Formula; Space group; Functional; c33 [GPa]; c44 [GPa]; c66 [GPa]; experiment
Be₄B; P4/nmm, tetragonal; PBE0; 306; 179; 115; -
spessartine (Mn₃Al₂Si₃O₁₂); -; optB86b-vdW; 286; 81.8; 81.8; C44 95.2 GPa (spessartite, garnet, single crystal, 298 K, 95 mol% spessartite)
grossular garnet Ca₃Al₂Si₃O₁₂; -; hybrid DFT (HSE06); 318; 103; 103; C44 102.9 GPa (grossular garnet, single crystal, 300 K)
DyVO₄; I4₁/amd, tetragonal; optB88-vdW; 310; 46.5; 17.2; C66 15 GPa (tetragonal I4_1/amd, 298 K, Brillouin scattering)